First-principles data

rev-vdW-DF2//r2SCAN+rVV10 gives the ligand transfer F* + SiHCl(CH3)2 → H* + SiFCl(CH3)2, which hands H to a top Hf atom (originally bonded to 6 F) on amorphous-phase HfF<sub>4</sub> (surface unit cell of 1.39 nm²) (remark: r2SCAN+rVV10 missed its lab check on barriers; one site of one small amorphous model) an activation barrier (from the adsorbed state) of 1.22 eV, a transition-state energy (relative to the separated reactants) of 0.53 eV, a reverse barrier (from the adsorbed products) of 0.20 eV and an overall barrier (largest rise from any state to a later one, desorption included) of 1.59 eV.
r2SCAN+rVV10 gives the ligand transfer F* + GaCl3 → Cl* + GaFCl2, which hands Cl to a top Al atom (originally bonded to 2 O and 2 F) on amorphous Al2O3 with 7.2 F per nm² (1.11 nm² cell) (remark: this method missed its lab check on barriers; a higher saddle may lie on the way; a lower path may exist; one patch of a glass that a learned potential made; the surface is metastable, as it has a lower form) an activation barrier (from the adsorbed state) of 1.06 eV, a transition-state energy (relative to the separated reactants) of -0.50 eV, a reverse barrier (from the adsorbed products) of 0.01 eV and an overall barrier (largest rise from any state to a later one, desorption included) of 2.14 eV.
r2SCAN+rVV10 predicts that the reaction O-H* + SnBr4 → O-SnBr3* + HBr (first ligand exchange) on hydroxylated bixbyite In2O3(111), with 3.4 bridging OH per nm² (1.78 nm² cell) (remark: this method missed its lab check on barriers; a lower path may exist; the saddle may be that of another motion) has an activation barrier (from an intermediate) of 1.86 eV, a transition-state energy (relative to the separated reactants) of -0.53 eV, a reverse barrier (from an intermediate) of 1.06 eV and an overall barrier (largest rise from any state to a later one, desorption included) of 2.29 eV.
r2SCAN on r2SCAN+rVV10 geometries gives the reaction Ge-Se + H2O → Ge-OH + H-Se of one molecule with one Ge-Se bond in amorphous GeSe (at one 2.37 Å bond picked as typical, with the attacked Ge bonded to 2 Se and 2 Ge, and the leaving Se to 2 Ge at an angle of 107° to the bond) (remark: barely checked against measurements; a learned potential made the glass; other bonds change too; probably about 0.2 eV too low, to judge by coupled cluster on molecules; the highest of 2 saddles; includes the molecule's move from another atom, where it may react more easily) an activation barrier (from the molecule's lowest state beside the bond) of 0.99 eV.
ωB97M-V//r2SCAN+rVV10 gives the reaction H* + H* → H2(g) (recombinative desorption) at two top atoms that face each other across a trough (Al-H and Sb-H) on otherwise bare AlSb(110) (surface cell area 1.61 nm²) (remark: r2SCAN+rVV10 missed its lab check on barriers) an activation barrier of 0.99 eV and a reverse barrier (from the adsorbed products) of 1.35 eV.
HSE06-D3(BJ)//r2SCAN+rVV10 gives the etch step (*N)2(*NH)SiH + HCl(g) → (*N)(*NH)SiHCl + *NH (HCl breaking the Si-N back bond (to *N)) on β-Si<sub>3</sub>N<sub>4</sub>(0001) with 6.0 Si-H and 6.0 NH per 100 Å² (1.50 nm² supercell) (remark: r2SCAN+rVV10 missed its lab check on barriers) an activation barrier (from the adsorbed state) of 1.24 eV, a transition-state energy (relative to the separated reactants) of 0.88 eV and a reverse barrier of 0.10 eV.
RPBE//r2SCAN+rVV10 predicts that the etch step (*AsH)(*Cl)GaCl2 → the surface without it + GaCl3(g) (GaCl3 leaving; once the site has reacted with 3 HCl) on bare In0.5Ga0.5As(110) (1.46 nm² cell) (remark: not checked against measurements; no saddle was found; the alloy is an ordered stand-in) has an activation barrier of 0.51 eV.
HSE06-D3(BJ)//r2SCAN+rVV10 with a CCSD(T) cluster correction predicts that the etch step (*O)2Si(OH)2 + H2O(g) → (*O)Si(OH)3 + *OH (H2O breaking the Si-O back bond, with a neighbouring group of the surface as the proton's relay; once the site has reacted with 1 H2O) on α-quartz SiO2(10-10) with 7.6 vicinal silanols per nm² (1.31 nm² cell) (remark: r2SCAN+rVV10 missed its lab check on barriers; a higher saddle may lie on the way) has an activation barrier (from the adsorbed state) of 1.86 eV, a transition-state energy (relative to the separated reactants) of 1.27 eV and a reverse barrier of 1.18 eV.
r2SCAN on r2SCAN+rVV10 geometries gives the reaction Si-O + CH3OH → Si-OCH3 + H-O of one molecule with one Si-O bond in amorphous phase of Si<sub>2</sub>N<sub>2</sub>O (mean value for 3 representative bonds) (remark: barely checked against measurements; a learned potential made the glass; probably about 0.2 eV too low, to judge by coupled cluster on molecules; at some sites the attacked bond doesn't fully break; at some sites a higher saddle may lie on the way; at some sites it includes the molecule's move from another atom, where it may react more easily) an activation barrier (from the molecule's lowest state beside the bond) of 2.27 eV.
HSE06-D3(BJ)//r2SCAN+rVV10 gives the reaction Si(SiH3)4(g) → Si(SiH3)3* + SiH3* (dissociative adsorption; Si(SiH3)3 goes to the Ge adatom and SiH3 to the Ge rest atom) at an adatom and the nearest rest atom (bare Ge and bare Ge) on clean Ge(111)-2×2 with adatoms (1.66 nm² cell) (remark: r2SCAN+rVV10 missed its lab check on barriers) an activation barrier (from the adsorbed state) of 0.57 eV, a transition-state energy (relative to the separated reactants) of -0.32 eV, a reverse barrier of 1.65 eV and an overall barrier (largest rise from any state to a later one) of 0.57 eV.
HSE06-D3(BJ)//r2SCAN+rVV10 gives the reaction O-H* + In(NMe2)3 → O-In(NMe2)2* + HNMe2 (first ligand exchange) on hydroxylated wurtzite ZnO(0001) surface with a bridging OH density of 5.6 nm⁻² (surface cell area 1.08 nm²) (remark: r2SCAN+rVV10 missed its lab check on barriers; a more strongly bound state lies off this path; the polar slab has an unscreened field) an activation barrier (from the adsorbed state) of 0.47 eV and an overall barrier (largest rise from any state to a later one, desorption included) of 0.63 eV.
RPBE//r2SCAN+rVV10 gives the reaction O-H* + Ga(acac)3 → O-Ga(acac)2* + Hacac (first ligand exchange) on hydroxylated β-Ga<sub>2</sub>O<sub>3</sub> substrate, (010) face, OH site density 5.8 nm^-2 (terminal) and 5.8 nm^-2 (bridging) (surface cell area 1.37 nm²) (remark: r2SCAN+rVV10 missed its lab check on barriers) an activation barrier (from the adsorbed state) of 1.61 eV, a transition-state energy (relative to the separated reactants) of 2.26 eV and a reverse barrier (from the adsorbed state) of 0.57 eV.